{"compound": "In5N2PAs2", "space_group": "Imm2", "system": "neutral missing In atom (next to 3 N), 30-atom cell", "method": "DFT (r2SCAN)", "largest shift of a host atom [Å]": 0.481}